Task: estimate the MS2 result for ReWSe4 (space group P-6m2).
Answer: magnetic moment 0.02 μB per atom